{"formula": "Ca3ZnAl3Sn2", "sg": "P31m", "case": "neutral native Zn interstitial (Zn_{i}), 27-atom cell", "xc": "AM05", "density of states within about 0.4 eV of the Fermi energy [states/eV per atom]": 0.353}
{"formula": "Mg3Zr2Ga3", "sg": "Pmmm", "xc": "BLYP", "density of states within about 0.4 eV of the Fermi energy [states/eV per atom]": 0.360}
{"formula": "MoSi2C3", "sg": "P63mc", "case": "neutral C vacancy defect (v_{C}) (next to 3 Mo and 1 Si), 48-atom cell", "xc": "GGA-PBEsol", "density of states within about 0.4 eV of the Fermi energy [states/eV per atom]": 0.338}
{"formula": "C40 NbSi2", "sg": "P6222", "xc": "optB88-vdW", "density of states within about 0.4 eV of the Fermi energy [states/eV per atom]": 0.329}
{"formula": "HfNi2ZnAl4", "sg": "I4/mmm", "case": "Ti-for-Hf substitution (Ti_{Hf}), 1 in 4", "xc": "r²SCAN", "density of states within about 0.4 eV of the Fermi energy [states/eV per atom]": 0.376}
{"formula": "NpSb", "sg": "Fm-3m", "case": "Bi-for-Sb substitution (Bi_{Sb}), 1 in 16", "xc": "r²SCAN", "remark": "doubtful: the cells may be in different spin or electronic states, so their differences needn't come from the stated change", "density of states within about 0.4 eV of the Fermi energy [states/eV per atom]": 0.769, "spin polarization ratio near the Fermi energy [%]": 81.32, "net spin magnetisation per cell [Bohr magnetons]": 62.9, "largest single-site spin moment (m_max) [Bohr magnetons]": 3.860}
{"formula": "Sr2PdNi3Sn4", "sg": "P-4m2", "case": "neutral native Sn interstitial (Sn_{i}), 30-atom cell", "xc": "HSE", "density of states within about 0.4 eV of the Fermi energy [states/eV per atom]": 0.400}
{"formula": "Zr3TaAl2C2", "sg": "Cm", "xc": "r²SCAN", "density of states within about 0.4 eV of the Fermi energy [states/eV per atom]": 0.332, "energy of mixing ΔE_mix (reference states: Ta2AlC and Zr2AlC, both in space group P63/mmc) [meV/atom]": -13.41}